First-principles data

[HSE06] trigonal K3LuBr6 (P-31c, no. 163): calculated least direct gap = 5.87 eV
[r²SCAN] cubic K2Pb2O3 (I213, no. 199): calculated least direct gap = 2.09 eV
[r2SCAN+U+rVV10] LiCo2O4 (P2/m): calculated least direct gap = 1.44 eV
[HSE06] rhombohedral Tl2CdO2 (R-3m, no. 166): calculated least direct gap = 1.99 eV
[r2SCAN+U] monoclinic Na2Ca3V2F12 (Cm, no. 8): calculated least direct gap = 2.89 eV
[PBE0] BaPb2F6 (P-3m1): calculated least direct gap = 6.88 eV, density = 6.71 g/cm³, energy above competing phases = 4 meV/atom
[HSE06] tetragonal BiOCl: calculated least direct gap = 4.08 eV; vs experimental value: smallest direct gap = 3.5 eV (298 K, optical absorption)
[HSE06] Y2SiI2 (P-3m1): calculated least direct gap = 0.88 eV
[HSE06] monoclinic ordered Sr0.8Ca0.2O (C2/m, no. 12): calculated least direct gap = 4.99 eV, density = 4.75 g/cm³, energy above competing phases = 18 meV/atom
[r2SCAN+D4] orthorhombic S2Br (Pban, no. 50): calculated least direct gap = 2.28 eV
[HSE06] bixbyite Al2O3 (Ia-3): calculated least direct gap = 7.40 eV, density = 3.88 g/cm³, energy above competing phases = 37 meV/atom; vs experimental value: Al2O3 (phase not stated): density = 3.99 g/cm³ (298 K, hexagonal); Al2O3 (α, R-3c): band gap = 8.8 eV (direct)
[PBE0] Cs2ZrF6 (P-3m1): calculated least direct gap = 10.06 eV, density = 4.23 g/cm³
[vdW-DF3-opt2] rhombohedral AgIrO2 (R-3m, no. 166): calculated least direct gap = 0.66 eV
[r2SCAN+D4] orthorhombic AsI3 (P212121, no. 19): calculated least direct gap = 2.09 eV
[r2SCAN+rVV10] NaSbSe2 (Cc): calculated least direct gap = 1.02 eV; vs experimental value: NaSbSe2 (Fm-3m): band gap = 1.3 eV (298 K, approximate)
[HSE06] monoclinic MgTe2 (P21/c, no. 14): calculated least direct gap = 1.92 eV